crystal & space group & functional & remark & ΔH_f [eV/atom] \\
\hline
MgCdZn2O4 & P3m1 & DFT-PBE & doubtful: it includes the strain energy of another functional's geometry & -1.6 \\